Within r2SCAN ΔSCF on r2SCAN+rVV10 geometries, a C atom (in C7H12HfN; bonded to H, 2 C and Hf; one of 5 alike) of the adsorbed product of the step O-Hf(C5H5)(NMe2)2* + H2 → O-HfH(C5H5)(NMe2)* + HNMe2 (earlier: HfCp(NMe2)3 binds at O-H and loses NMe2 as HNMe2) on (101)-oriented α-cristobalite SiO<sub>2</sub> with a single-silanol surface concentration of 4.9 × 10¹⁴ cm⁻² (surface coverage 0.61 nm⁻²) (remark: not checked against measurements; the product may have lower forms) is found to have a C 1s binding energy shift relative to C bonded to H, 2 C and Hf in gas-phase HfCp(NMe2)3 of 0.37 eV.